First-principles data

GaIn7As8 in I-4m2, no. 119, aluminum-on-indium substitution (site 3 of 3), 1 out of 14 by WC (remark: doubtful: it includes the strain energy of another functional's geometry) -> ΔE_sub -0.57 eV
In6P4SbAs in C222 by DFT-LDA -> volume 26.7 Å^3/atom
GaAuMg6(100) surface in I4/mmm, no. 139, 12.3 Å thick film by HSE06 hybrid DFT -> theoretical E_g 0.00 eV
YPtAl in Pnma, (010) surface, 6.6 Å film by r2SCAN meta-GGA -> WF 3.95 eV
Cd2Th(10-11) surface in P6/mmm, no. 191, 8.0 Å thick film by r²SCAN+SOC -> specific surface energy 0.99 J/m2
ZrHf2Mg in P4mm, no. 99, zinc-on-magnesium substitution, 1 out of 9 by HSE06 hybrid DFT -> density of states within about 0.4 eV of the Fermi energy 0.742 states/eV per atom
Cu2Nb(10-11) surface in P6/mmm, no. 191, 10.5 Å thick film by r2SCAN meta-GGA -> WF 4.36 eV
C2N2H5Cl in Cmc21, no. 36 by evGW0@r²SCAN -> theoretical E_g^dir 9.486 eV
HgTl2Br4 in C2/m, no. 12 by r2SCAN meta-GGA -> m_e* 0.53 m0
NiTlO3(100) surface in Pnma, no. 62, 8.0 Å thick film by HSE06 hybrid DFT -> E_vac − E_VBM 6.72 eV
NiPS(110) surface in Pca21, no. 29, 7.7 Å thick film by optB86b-vdW -> WF 5.30 eV
Ge5Si2C in Pm, no. 6, arsenic-on-germanium substitution (site 3 of 5), 1 out of 20 by r²SCAN+SOC (remark: doubtful: a missing or small moment may come from starting with too little spin, or none) -> density of states within about 0.4 eV of the Fermi energy 0.148 states/eV per atom
CuZr4P in P4/mcc, no. 124, carbon-on-phosphorus substitution, 1 out of 4 by HISS -> density of states within about 0.4 eV of the Fermi energy 0.679 states/eV per atom
SnRhY2(100) surface in P21/m, no. 11, 11.6 Å thick film by DFT-LDA -> WF 3.98 eV
InTeI in C2/m by rVV10 -> theoretical maximum gap around the Fermi energy 0.823 eV, theoretical highest occupied to lowest unoccupied eigenvalue gap 0.823 eV
NiNbZrP(010) surface in P21/m, no. 11, 3.6 Å thick film by HISS -> theoretical E_g 0.00 eV
Rh3Bi2S2 in I213 by HSE06 hybrid DFT -> density of states within about 0.4 eV of the Fermi energy 0.387 states/eV per atom
CoLa4Cl5 in C2/m, no. 12 by DFT (PBEsol) (remark: without LO-TO splitting) -> maximum zone-center phonon frequency (no LO-TO splitting) 214 1/cm
MoO3-II in P21/m, no. 11, phosphorus-on-molybdenum substitution, 6.25% P-doped by vdW-DF-cx -> net spin magnetic moment per cell 1 μB, largest local spin magnetic moment μ_spin 0.585 μB
ZnSr4Ba(101) surface in P4/mmm, no. 123, 11.6 Å thick film by r2SCAN meta-GGA -> WF 2.51 eV
RhAg8 in I4/mmm by PET-OMAD-S (machine-learned potential) -> lowest ω_opt(Γ) (< 0 if imaginary) 101.1 1/cm
GaCo4Y2Ge3 in C222, no. 21 by HISS -> density of states within about 0.4 eV of the Fermi energy 0.430 states/eV per atom
La8As3PSe4 in R-3m, no. 166, neutral phosphorus antisite on the arsenic site, 32 atoms/cell by r2SCAN meta-GGA -> average outward displacement of the defect's nearest neighbors -0.041 Å, displacement d_max of the most displaced host atom 0.042 Å
Ga3CrTi4(100) surface in I4/mmm, no. 139, 10.7 Å thick film by DFT (PBEsol) -> specific surface energy 1.92 J/m2
InB2P2As in P3m1, (11-20) surface, 3.5 Å film by HISS (remark: doubtful: this k-mesh is coarse for a metal) -> E_vac − E_VBM 6.18 eV
AlNb3C2N2 in P3m1, no. 156, neutral nitrogen vacancy (next to 3 Al and 1 Nb), 32-site supercell, all Δμ = 0 relative to the elemental phases by r2SCAN meta-GGA -> ΔE_f 4.07 eV
Au2CaSi2(100) surface in I4/mmm, no. 139, 6.5 Å thick film by TM (remark: doubtful: it includes the strain energy of another functional's geometry) -> specific surface energy 1.19 J/m2
BeLi2SiTe4 in I-4, no. 82 by HSE06 hybrid DFT -> theoretical maximum gap around the Fermi energy 2.204 eV, theoretical highest occupied to lowest unoccupied eigenvalue gap 2.204 eV
Ni5Co3 in P2/m, no. 10 by HSE06 hybrid DFT (remark: doubtful: the cells may be in different spin or electronic states, so their differences needn't come from the stated change) -> density of states within about 0.4 eV of the Fermi energy 0.288 states/eV per atom, DOS spin polarization near E_F -32.69 %, largest local spin magnetic moment μ_spin 2.179 μB
Na2NiPbO4 in P2/m, F substituting for O (next to 3 Na, 2 Ni and 1 Pb), 12.5% F by PBEsol+DMFT -> maximum dynamically screened moment of a d shell in the paramagnetic state 1.895 μB, largest instantaneous d-shell magnetic moment 1.927 μB
Ga4BiTi7N4 in Cm, no. 8, near pair by OFR2 -> density of states within about 0.4 eV of the Fermi energy 0.463 states/eV per atom
Sr3InO in Pm-3m, Si substituting for In, 1 in 7 by r2SCAN meta-GGA -> a-axis length 5.175 Å, average distance from the dopant site to its 12 nearest neighbors 3.603 Å, relative change in volume per atom -1.439 %